Computed values

perovskite BaTiO₃ with 2 Ba replaced by Sr and 2 Ti by Zr in a supercell of 8 formula units, Cm (No. 8), one SQS, σ_ij = 0 / r²SCAN+rVV10 (remark: not checked against measurements) / Ba-site ECoN: 11.8 / max. Ba displacement from ideal site: 0.12 Å / average bond length at the Ti sites: 1.932 Å / minimum Ti bond distance d_min: 1.830 Å / Ti-site ECoN: 4.9 / max. Ti displacement from ideal site: 0.22 Å
perovskite BaTiO₃ with 2 Ba replaced by La and 2 Ti by Ga in a supercell of 8 formula units, Cm (No. 8), one SQS, σ_ij = 0 / r²SCAN+rVV10 (remark: not checked against measurements) / Ba-site ECoN: 11.9 / max. Ba displacement from ideal site: 0.06 Å / average bond length at the Ti sites: 1.960 Å / minimum Ti bond distance d_min: 1.878 Å / Ti-site ECoN: 5.7 / max. Ti displacement from ideal site: 0.14 Å
perovskite SrTiO3 with 1 Ba for Sr and 1 Zr for Ti in 8 formula units, one quasi-random cell, stress-free, space group R3 / r²SCAN+rVV10 (remark: not checked against measurements) / Ba-site ECoN: 11.6 / max. Ba displacement from ideal site: 0.09 Å / average bond length at the Ti sites: 1.949 Å / minimum Ti bond distance d_min: 1.868 Å / Ti-site ECoN: 5.7 / max. Ti displacement from ideal site: 0.15 Å